{"formula": "gaseous MoFCl3⁻", "case": "quartet, anion of: trichlorofluoromolybdenum", "xc": "ωB97X-D3(BJ)", "largest angle subtended at Mo by Cl and F [deg]": 123}